Simulation summary

Mg4Au3Ga (No. 123), Si_Ga, 1 in every 4 substituted by r2SCAN meta-GGA (remark: doubtful) → substitution energy E_sub 0.82 eV
TaCo2 (No. 227), Li_Ta, 1 in every 8 substituted by DFT (PBEsol) → substitution energy E_sub 1.28 eV
Ba4AgAuO6 (No. 63), S_O (site 3 of 3), 1 in every 12 substituted by r2SCAN meta-GGA → substitution energy E_sub 1.29 eV
Sr3Pt (No. 149), Y_Sr, 1 in every 18 substituted by OFR2 (remark: doubtful: it includes the strain energy of another functional's geometry) → substitution energy E_sub 0.23 eV
Hf2Ti2CN3 (No. 123), B_C, 1 in every 4 substituted by SCAN (remark: doubtful: it includes the strain energy of another functional's geometry) → substitution energy E_sub 0.71 eV
Y2AuIn8 (Cmmm), La substituting for Y, 1 in 6 by DFT (PBEsol) → substitution energy E_sub -0.28 eV
tantalum phosphide (TaP) (No. 109), Mo_Ta, 1 in every 18 substituted by PET-OMat-S+D3(BJ) (machine-learned potential) → substitution energy E_sub 0.72 eV
Ba2Ca2PBiO (No. 107), Rb_Ba (6-fold site), 1 in every 10 substituted by HSE06 hybrid DFT (remark: doubtful) → substitution energy E_sub 2.23 eV
L12 TaRh3, Cr_Rh, 1 in every 24 substituted by SevenNet-0 (machine-learned potential) → substitution energy E_sub 0.84 eV
PdGa5 (No. 140), Au_Pd, 1 in every 4 substituted by DFT-LDA (remark: doubtful: it includes the strain energy of another functional's geometry) → substitution energy E_sub 1.20 eV
CaCu2Si (No. 194), Ag_Cu, 1 in every 16 substituted by HSE06 hybrid DFT → substitution energy E_sub 0.50 eV
cubic scandia (No. 206), Ca_Sc (site 1 of 2), 1 in every 16 substituted by DFT-LDA (remark: doubtful: it includes the strain energy of another functional's geometry) → substitution energy E_sub 4.09 eV
Y2CdGe2 (No. 127), Zn_Cd, 1 in every 6 substituted by vdW-DF-C09 (remark: doubtful: it includes the strain energy of another functional's geometry) → substitution energy E_sub 0.20 eV
Nb3Si2 (No. 127), Cd_Si, 1 in every 12 substituted by r2SCAN+D3(BJ)-ATM → substitution energy E_sub 2.68 eV
LiBaAs (No. 187), Y_Ba, 1 in every 8 substituted by PET-OMat-S (machine-learned potential) → substitution energy E_sub 0.49 eV
MnFe3Se4 (No. 111), P_Se, 1 in every 16 substituted by GAM (remark: doubtful: it includes the strain energy of another functional's geometry) → substitution energy E_sub 1.05 eV